First-principles data

With RPBE ΔSCF on r²SCAN+rVV10 geometries, we obtain for a C atom (in C6H14N; bonded to 3 H and C; one of 4 alike) of the adsorbed product of the step SiH3(NiPr2) → SiH3* + NiPr2* on bare Cu(111) (coverage 1.14 per nm²) (remark: not checked against measurements; the product may have lower forms) a core-level C 1s binding-energy shift (relative to C bonded to 3 H and C in gaseous SiH3(NiPr2), after adding the adsorbate-free surface's work function) of -1.34 eV. With HSE06 on r²SCAN geometries, we obtain for a Zn atom (bonded to 4 O at 1.95 to 2.02 Å) in amorphous Ga-Zn-O with Ga:Zn = 5:1 (defect-free, melt-quenched sample 8) (remark: such values missed their lab check; a learned potential made the glass) a quadrupole coupling C_Q of ⁶⁷Zn of -9.4 MHz. With r²SCAN+rVV10, we obtain for the reaction Al* + F* + HI(g) → AlI* + HF(g) at a top Al atom (originally bonded to 6 F) on sixfold-coordinated site on the α-AlF$_3$ (01$\bar{1}$2) surface (1.92 nm² surface cell) (remark: not checked against measurements) a reaction energy of the ligand's uptake of 0.51 eV. With rev-vdW-DF2, we obtain for a 2-atom Mn cluster on α-cristobalite SiO$_2$(101) at 4.9 F nm⁻² (minimum-energy configuration found, non-reacted with the surface) (remark: the same calculation in r2SCAN+rVV10 missed its lab check; rests on an intact structure that is metastable against reacting with the surface) a binding energy per atom against isolated adatoms (positive if bound) of 0.50 eV, an energy to detach one atom as an isolated adatom of 1.01 eV and a binding energy per atom against free atoms (positive if bound) of 0.64 eV.